At the r2SCAN level, monoclinic V2CuBaNa2O8 (C2/c, #15) (T/K = 300) shows a third-order anharmonic force in classically sampled thermal configurations as a percent of the harmonic force of 16, a Γ_4ph as a percentage of Γ_total for heat-carrying phonons of 13 and a percent of lattice heat conduction due to interband phonon tunneling of 28.

At the r2SCAN level, NdOF (Pnma) (at 300 K) shows a third-order anharmonic force in classically sampled thermal configurations as a percent of the harmonic force of 14, a Γ_4ph as a percentage of Γ_total for heat-carrying phonons of 21 and a percent of lattice heat conduction due to interband phonon tunneling of 16.

According to r2SCAN+U, CrVO4-type VPO4 (Cmcm, #63) (T/K = 600) has a third-order anharmonic force in classically sampled thermal configurations as a percent of the harmonic force of 18, a Γ_4ph as a percentage of Γ_total for heat-carrying phonons of 7 and a percent of lattice heat conduction due to interband phonon tunneling of 5.

According to r2SCAN+rVV10, orthorhombic ordered Hg0.25Zn0.75Te (Pmn21, #31) (T/K = 300) has a third-order anharmonic force in classically sampled thermal configurations as a percent of the harmonic force of 23, a Γ_4ph as a percentage of Γ_total for heat-carrying phonons of 23 and a percent of lattice heat conduction due to interband phonon tunneling of 4.

At the r2SCAN+rVV10 level, orthorhombic SiSeS (Ima2, #46) (T/K = 600) shows a third-order anharmonic force in classically sampled thermal configurations as a percent of the harmonic force of 22, a Γ_4ph as a percentage of Γ_total for heat-carrying phonons of 36 and a percent of lattice heat conduction due to interband phonon tunneling of 6.

At the r2SCAN level, half-Heusler BiNiY (F-43m, #216) (T/K = 300) shows a third-order anharmonic force in classically sampled thermal configurations as a percent of the harmonic force of 15, a Γ_4ph as a percentage of Γ_total for heat-carrying phonons of 6 and a percent of lattice heat conduction due to interband phonon tunneling of 1.

According to r2SCAN+rVV10, hexagonal ordered W0.5Mo0.5S2 (P-6m2, #187) (T/K = 300) has a third-order anharmonic force in classically sampled thermal configurations as a percent of the harmonic force of 11, a Γ_4ph as a percentage of Γ_total for heat-carrying phonons of 4 and a percent of lattice heat conduction due to interband phonon tunneling of 0.00.

At the r2SCAN level, perovskite CuSeO3 (T/K = 300) shows a third-order anharmonic force in classically sampled thermal configurations as a percent of the harmonic force of 16, a Γ_4ph as a percentage of Γ_total for heat-carrying phonons of 6 and a percent of lattice heat conduction due to interband phonon tunneling of 6.

According to r2SCAN, rhombohedral InZn2SbO6 (R3, #146) (T/K = 600) has a third-order anharmonic force in classically sampled thermal configurations as a percent of the harmonic force of 21, a Γ_4ph as a percentage of Γ_total for heat-carrying phonons of 21 and a percent of lattice heat conduction due to interband phonon tunneling of 24.

At the r2SCAN level, hexagonal W2N (P63/mmc, #194) (T/K = 300) shows a third-order anharmonic force in classically sampled thermal configurations as a percent of the harmonic force of 12, a Γ_4ph as a percentage of Γ_total for heat-carrying phonons of 9 and a percent of lattice heat conduction due to interband phonon tunneling of 0.00.

According to r2SCAN, cubic In7Pt3 (Im-3m, #229) (T/K = 300) has a third-order anharmonic force in classically sampled thermal configurations as a percent of the harmonic force of 23, a Γ_4ph as a percentage of Γ_total for heat-carrying phonons of 6 and a percent of lattice heat conduction due to interband phonon tunneling of 10.

At the r2SCAN level, monoclinic HfRhCa2O6 (P21/c, #14) (T/K = 300) shows a third-order anharmonic force in classically sampled thermal configurations as a percent of the harmonic force of 16, a Γ_4ph as a percentage of Γ_total for heat-carrying phonons of 6 and a percent of lattice heat conduction due to interband phonon tunneling of 7.

At the r2SCAN level, orthorhombic CuNa2As (Cmcm, #63) (T/K = 300) shows a third-order anharmonic force in classically sampled thermal configurations as a percent of the harmonic force of 25, a Γ_4ph as a percentage of Γ_total for heat-carrying phonons of 10 and a percent of lattice heat conduction due to interband phonon tunneling of 7.

According to r2SCAN, triclinic Zr3Y4O12 (P1, #1) (T/K = 300) has a third-order anharmonic force in classically sampled thermal configurations as a percent of the harmonic force of 13, a Γ_4ph as a percentage of Γ_total for heat-carrying phonons of 11 and a percent of lattice heat conduction due to interband phonon tunneling of 21.

According to r2SCAN+U, monoclinic V2TiO6 (Cm, #8) (T/K = 600) has a third-order anharmonic force in classically sampled thermal configurations as a percent of the harmonic force of 21, a Γ_4ph as a percentage of Γ_total for heat-carrying phonons of 10 and a percent of lattice heat conduction due to interband phonon tunneling of 18.

At the r2SCAN level, rhombohedral Ta15Ba2O32 (R-3, #148) (T/K = 300) shows a third-order anharmonic force in classically sampled thermal configurations as a percent of the harmonic force of 15, a Γ_4ph as a percentage of Γ_total for heat-carrying phonons of 5 and a percent of lattice heat conduction due to interband phonon tunneling of 16.